We ran DFT (LDA) on Cu₃Fe₅ (space group #139) and found that its net spin moment is 1.67 μB per atom.